compound & system & functional & remark & result \\
\hline
an extra F atom in amorphous Ru72B28 & in one cell, at the most stable site, with nearby atoms Ru 2.16, Ru 2.23, Ru 2.31, Ru 2.37, Ru 2.58 Å away, without zero-point energy & RPBE on rescaled r²SCAN geometries & not checked against measurements; a most stable site has a host atom moved to another place, and a lower one may have been missed; a learned potential made the glass & absorption energy per atom at the most stable site relative to F2 gas 0.18 eV \\
additional Cl atom in a-W4N & in one cell, at the most stable site, with nearby atoms W 2.41, W 2.44, W 2.46, W 2.54, N 2.76, W 2.91, W 2.94 Å away, without zero-point energy & RPBE on rescaled r²SCAN geometries & not checked against measurements; a most stable site has a host atom moved to another place, and a lower one may have been missed; a learned potential made the glass & absorption energy per atom at the most stable site relative to Cl2 gas 1.41 eV \\
additional S atom in a-Ti37Al27C36 & in one cell, at the most stable site, with nearby atoms Ti 2.41, Ti 2.45, Ti 2.47, Ti 2.52, Ti 2.57, Ti 2.66, Al 2.69, Ti 2.86 Å away, without zero-point energy & r2SCAN meta-GGA & not checked against measurements; a most stable site has a host atom moved to another place, and a lower one may have been missed; a learned potential made the glass & solution energy E_sol at the lowest-energy site (per atom, referenced to triplet S2 gas) -1.81 eV \\
an extra S atom in amorphous MoN & in one cell, at the most stable site, with nearby atoms Mo 2.32, Mo 2.48, Mo 2.71, Mo 2.82 Å away, without zero-point energy & r2SCAN meta-GGA & not checked against measurements; a most stable site has a host atom moved to another place, and a lower one may have been missed; a learned potential made the glass & solution energy E_sol at the lowest-energy site (per atom, referenced to triplet S2 gas) -1.44 eV \\
additional H atom in a-W4N & 1 cell, minimum-energy site, neighbor distances d(W) = 1.87, 1.87, 1.94 Å, excl. ZPE & PBEsol on rescaled r²SCAN geometries & not checked against measurements; a learned potential made the glass & absorption energy per atom at the most stable site relative to H2 gas -0.38 eV \\
an extra Cl atom in amorphous Ta50C25N25 & in one cell, at the most stable site, with nearby atoms Ta 2.44, Ta 2.55, Ta 2.56, Ta 2.76 Å away, without zero-point energy & r2SCAN meta-GGA & not checked against measurements; a site's energy may be too low, if the glass itself settled; a most stable site has a host atom moved to another place, and a lower one may have been missed; a learned potential made the glass & absorption energy per atom at the most stable site relative to Cl2 gas 0.01 eV \\
additional S atom in a-TaN & in one cell, at the most stable site, with nearby atoms Ta 2.49, Ta 2.56, Ta 2.56, Ta 2.57, Ta 2.58, N 2.84, N 2.86, Ta 3.13 Å away, without zero-point energy & PBEsol on rescaled r²SCAN geometries & not checked against measurements; a cell of the glass isn't fully settled; a most stable site has a host atom moved to another place, and a lower one may have been missed; a learned potential made the glass & solution energy E_sol at the lowest-energy site (per atom, referenced to triplet S2 gas) -2.10 eV \\
an extra C atom in amorphous W64B20N16 & mean over cells, without zero-point energy & RPBE on rescaled r²SCAN geometries & not checked against measurements; a cell of the glass isn't fully settled; a site's energy may be too low, if the glass itself settled; a most stable site has a host atom moved to another place, and a lower one may have been missed; a learned potential made the glass & solution energy at the most stable site per atom, relative to diamond -0.34 eV \\
additional Ar atom in a-W2N & in one cell, at the most stable site, with nearby atoms N 2.49, W 2.51, N 2.59, N 2.75, N 2.85, N 2.87, W 2.94, W 3.10, W 3.12, W 3.14 Å away, without zero-point energy & PBEsol on rescaled r²SCAN geometries & not checked against measurements; a cell of the glass isn't fully settled; a most stable site has a host atom moved to another place, and a lower one may have been missed; a learned potential made the glass & solution energy at the most stable site per atom, from Ar gas 4.07 eV \\
an extra N atom in amorphous Ir45Ta55 & in one cell, at the most stable site, with nearby atoms Ta 2.07, Ta 2.08, Ta 2.16, Ta 2.21, Ta 2.29, Ta 2.42 Å away, without zero-point energy & r2SCAN meta-GGA & not checked against measurements; a learned potential made the glass & absorption energy per atom at the most stable site relative to N2 gas -2.13 eV \\
additional O atom in a-Ni60Nb40 & in one cell, at the most stable site, with nearby atoms Ni 2.03, Nb 2.07, Nb 2.14, Nb 2.15, Nb 2.15 Å away, without zero-point energy & RPBE on rescaled r²SCAN geometries & not checked against measurements; a learned potential made the glass & solution energy E_sol at the lowest-energy site (per atom, referenced to triplet O2 gas) -2.70 eV \\